conversion of surface-bound HCOOH to surface-bound CHOH and one O adatom on Ru(10-15) with acac preadsorbed at an areal density of 1.8 nm⁻², 1.69 nm² cell, acac: acetylacetonate / r²SCAN+rVV10//rev-vdW-DF2 (remark: the same calculation in rev-vdW-DF2 missed its lab check on clean surfaces' barriers; the barrier may be far too high, as the path may not begin at the reactant's lowest pose; the barrier may be too low, as DFT didn't follow the whole path; any barrier to entering the layer is left out) / E_a,app (from the gas-phase reactant) -1.01 eV
reaction MoCp2Cl2* → MoCp2Cl* + Cl* on Mo(110) precovered with 1.7 (Cp) per nm², slab cell with a surface area of 1.75 nm² / optB88-vdW//rev-vdW-DF2 (remark: the same calculation in rev-vdW-DF2 missed its lab check on clean surfaces' barriers; the path may rise further; any barrier to entering the layer is left out; only an estimate, as no saddle converged; further bonds break past the saddle) / E_a,app (from the gas-phase reactant) -2.07 eV
reaction Rh(MeCp)(chd)* → Rh(cyclo[C(CH2)CHCHCHCH])(chd)* + H* on Rh(111) precovered with 10.2 H per nm², 1.57 nm² cell, chd: 1,3-cyclohexadiene / RPBE//rev-vdW-DF2 (remark: any barrier to entering the layer is left out) / E_a,app (from the gas-phase reactant) 1.29 eV